Computed values

orthorhombic BiLuS₂I₂ (Pmmn) / r²SCAN+D4, averaged at 300 K / average hole effective mass: 0.56 m_0
barium monoferrite (Fe₂BaS₄) (I4/m) / r²SCAN, averaged at 300 K / average hole effective mass: 1.80 m_0
LiMg2Ta3O10 (Amm2) / a calculation of effective masses (r²SCAN on HSE06's structure, without spin-orbit coupling) / average hole effective mass: 2.23 m_0 / electron density-of-states effective mass: 4.93 m_0 / electron effective mass in the lightest direction: 0.49 m_0 / interband spacing to the next-higher band at the electron band edge: 0.84 eV / DOS effective mass m_d* for holes: 4.18 m_0 / smallest principal effective mass of holes: 1.45 m_0
orthorhombic CuY₂RbSe₄ (Cmcm) / r²SCAN+rVV10, averaged at 300 K / average hole effective mass: 0.73 m_0
tetragonal PdCs₂I₆ (I4/mmm) / r²SCAN+rVV10, averaged at 300 K / average hole effective mass: 1.18 m_0
CuHgSBr (Pmc21) / r²SCAN+D4, averaged at 300 K / average hole effective mass: 1.17 m_0
defect chalcopyrite cadmium gallium selenide (I4̄) / r²SCAN+D4, averaged at 300 K / average hole effective mass: 1.00 m_0
cubic BiRa₂SbO₆ (Fm3̄m) / a calculation of effective masses (r²SCAN on HSE06's structure, without spin-orbit coupling) / average hole effective mass: 0.70 m_0 / electron density-of-states effective mass: 0.84 m_0 / electron effective mass in the lightest direction: 0.34 m_0 / electron effective mass in the heaviest direction: 0.34 m_0 / interband spacing to the next-higher band at the electron band edge: 3.07 eV / DOS effective mass m_d* for holes: 2.77 m_0
YIn(AsO4)2 (I-4m2) / a calculation of effective masses (r²SCAN on HSE06's structure, without spin-orbit coupling) / average hole effective mass: 3.38 m_0 / electron density-of-states effective mass: 0.37 m_0 / electron effective mass in the lightest direction: 0.36 m_0 / electron effective mass in the heaviest direction: 0.39 m_0 / interband spacing to the next-higher band at the electron band edge: 2.97 eV / DOS effective mass m_d* for holes: 5.63 m_0
Si2HI (P3m1) / r²SCAN+rVV10, averaged at 300 K / average hole effective mass: 1.00 m_0
rhombohedral LiSi₆S (R3̄m) / r²SCAN+rVV10, without spin-orbit coupling, averaged at 300 K / average hole effective mass: 0.46 m_0
rhombohedral GaGeS (R3̄m) / a calculation of effective masses (r²SCAN on HSE06+D3's structure, without spin-orbit coupling) / average hole effective mass: 0.39 m_0 / electron density-of-states effective mass: 0.16 m_0 / electron effective mass in the lightest direction: 0.16 m_0 / electron effective mass in the heaviest direction: 0.18 m_0 / interband spacing to the next-higher band at the electron band edge: 0.97 eV / DOS effective mass m_d* for holes: 1.62 m_0
hexagonal BeNaSb (P6₃/mmc) / r²SCAN, averaged at 300 K / average hole effective mass: 0.42 m_0
orthorhombic SnBr₂ (tin(II) bromide) (Pnma) / r²SCAN+rVV10, averaged at 300 K / average hole effective mass: 1.363 m_0
triclinic PtPdCl₆ (P1̄) / r²SCAN+rVV10, averaged at 300 K / average hole effective mass: 1.89 m_0
rhombohedral Y₂AgLiS₄ (R3̄m) / r²SCAN, averaged at 300 K / average hole effective mass: 0.963 m_0